{"compound": "Ru(0001) (clean surface)", "system": "surface Ru atom (bonded to 9 Ru, and to Si and I of the adsorbate; 0.1 Å above the adsorbate-free surface's top heavy atom) beside reacted SiI4 (split into Si (on Ru) and 4 × I (on Ru)), surface coverage 0.99 nm⁻²", "method": "r²SCAN ΔSCF on r²SCAN+rVV10 geometries", "remark": "its lab check passed, but had no case like this; other products may be lower", "Ru 3d5/2 core-level binding energy relative to E_F (calibrated against one experimental peak) [eV]": 279.67, "Ru 3d5/2 relative binding energy (substrate line set to zero) [eV]": -0.33, "ΔBE_initial(Ru 3d5/2) vs. substrate peak [eV]": -0.30, "Ru 3d5/2 final-state shift vs. the substrate line [eV]": -0.03}
{"compound": "α-cristobalite SiO2(101) with 4.9 single silanols per nm²", "system": "C atom (bonded to 3 H and C; one of 6 alike) of intact adsorbed La(iPrCp)3, coverage 0.61 per nm²", "method": "r²SCAN ΔSCF on r²SCAN+rVV10 geometries", "remark": "not checked against measurements", "core-level C 1s binding-energy shift (relative to C bonded to 3 H and C in gaseous La(iPrCp)3, 1.52 Å from its heavy neighbour) [eV]": -0.43, "initial-state part of the C 1s shift (relative to C bonded to 3 H and C in gaseous La(iPrCp)3, 1.52 Å from its heavy neighbour) [eV]": -0.05, "final-state (screening) part of the C 1s shift (relative to C bonded to 3 H and C in gaseous La(iPrCp)3, 1.52 Å from its heavy neighbour) [eV]": -0.38}
{"compound": "wurtzite ZnO:In with 12.5% cation-site substitution and 6.25% of cation sites vacant for charge compensation", "system": "zero pressure, one Zn39In6O48 SQS", "method": "DFT (r2SCAN)", "remark": "the same calculation in r2SCAN+rVV10 missed its lab check", "high-frequency relative permittivity ε_∞ perpendicular to c": 4.40, "ε_∞ parallel to c": 4.45}
{"compound": "amorphous 3:1:1 indium-gallium-zinc oxide", "system": "O atom (bonded to 2 In and 1 Zn at 1.90 to 2.15 Å), defect-free, melt-quenched sample 4", "method": "r²SCAN with semicore states", "remark": "such values missed their lab check; a learned potential made the glass", "¹⁷O quadrupolar coupling constant C_Q [MHz]": 4.79}
{"compound": "solid Sn2(OiPr)2Cl2", "system": "molecular crystal, space group P21/c, Z = 2 in the primitive cell", "method": "rev-vdW-DF2", "ρ [g cm⁻³]": 2.390, "lattice parameter along the unique axis [Å]": 10.184, "lowest Γ-point optical phonon wavenumber [cm^-1]": 14}
{"compound": "N on O's site in amorphous In-Ga-Zn oxide (In:Ga:Zn = 4:2:3)", "system": "charge 0, with N bonded to Ga at 1.86 Å, Zn at 1.96 Å, Zn at 2.00 Å, In at 2.23 Å", "method": "DFT (r2SCAN)", "remark": "a learned potential made the glass", "net atomic charge of that N from Bader analysis [e]": -1.28}
{"compound": "amorphous InGaZnO4 (a-InGaZnO4)", "system": "Zn atom (bonded to 5 O; 3.49 Å from the defect) at an O vacancy (charge 0; the missing O was bonded to 1 In, 2 Ga and 1 Zn; nearest metals In at 1.6 Å, Zn at 2.0 Å, Ga at 2.3 Å, Ga at 2.5 Å and Ga at 2.8 Å)", "method": "DFT (r2SCAN)", "remark": "such values missed their lab check; a learned potential made the glass", "⁶⁷Zn quadrupolar coupling constant C_Q [MHz]": -17.4, "electric-field-gradient (EFG) asymmetry η": 0.68}
{"compound": "orthorhombic LuZn2", "space_group": "Imma", "system": "structure optimized with r2SCAN, axes chosen so that c > b > a", "method": "r²SCAN+SOC", "average carrier speed at the Fermi level [×10⁵ m/s]": 6.35}
{"compound": "gas-phase reaction TiCl3Br → TiCl2Br + Cl", "method": "PBE0-D3(BJ)", "d(Ti-Cl) to the leaving ligand in the reactant [Å]": 2.163, "total bond order to the leaving ligand (Wiberg-Mayer analysis)": 1.08, "compliance-based force constant of the bond that breaks [N/m]": 268, "total Bader charge of the departing ligand in the reactant complex [e]": -0.52, "bond snapping energy (electronic, unrelaxed fragments) [kJ/mol]": 405}
{"compound": "the gas-phase dissociative electron attachment e⁻ + AlF3(C2H4) → AlF2(C2H4)⁻ + F", "method": "r²SCAN-D4//ωB97X-D3(BJ)", "remark": "not checked against measurements", "thermochemical threshold E_th(0 K) [eV]": 4.41}
{"compound": "TiB2", "space_group": "P6/mmm", "system": "Ag migration by the interstitial mechanism", "method": "DFT (r2SCAN)", "q_Bader(Ag) at the transition state [e]": -0.40, "transition-state silver magnetic moment [μ_B]": 0.0, "relaxation volume ΔV_rel at the transition state [Å^3]": 25.8, "closest Ag-B contact in the saddle-point configuration [Å]": 2.08, "closest Ag-Ti contact in the saddle-point configuration [Å]": 2.13}
{"compound": "the reaction SiHI3* → SiHI2* + I* on Si-terminated hexagonal MoSi2(10-11)", "method": "r²SCAN+rVV10//rev-vdW-DF2", "remark": "not checked against measurements; the surface itself rearranges; an adsorbate has partly split", "ΔE_rxn (species adsorbed separately) [eV]": -1.79}
{"compound": "Cu(111) with adsorbed CH3N(CH2)CH2C(CH2)O", "method": "optB88-vdW//rev-vdW-DF2", "remark": "the same calculation in rev-vdW-DF2 missed its lab check", "E_form using CH4, H2O, NH3 and H2 gases as references [eV]": 5.76}
{"compound": "cubic silver", "space_group": "Fm-3m", "system": "O interstitial at the (111) intrinsic stacking fault", "method": "PBEsol on rescaled r²SCAN geometries (VASP)", "remark": "not checked against measurements", "E_seg at the most favorable fault site, negative for attraction to the fault [eV]": -0.208}
{"compound": "indium zinc oxide (amorphous, 1 In per 1 Zn)", "system": "O atom (bonded to 3 In and 1 Zn at 1.97 to 2.30 Å), defect-free, melt-quenched sample 4", "method": "DFT (r2SCAN)", "remark": "such values missed their lab check; a learned potential made the glass; the sign means little, as η is near 1", "¹⁷O quadrupolar coupling constant C_Q [MHz]": -1.81, "electric-field-gradient (EFG) asymmetry η": 1}
{"compound": "diamond cubic silicon", "space_group": "Fd-3m", "system": "cobalt substitutional (Co_Si), charge -2, spin 3/2, about Td symmetry, nucleus: Si with 4 Si at 2.35 to 2.36 Å, 3.84 Å from the atom with the most spin, mean of 12 alike", "method": "hybrid DFT (HSE06)", "remark": "sensitive to the k-mesh; rough, as it's sensitive to the k-mesh; the isotropic part lacks core polarization", "isotropic HFCC of ²⁹Si [MHz]": -4.82, "axial spin-dipolar term b of the ²⁹Si A-tensor (A∥ = a_iso + 2b) [MHz]": -0.57}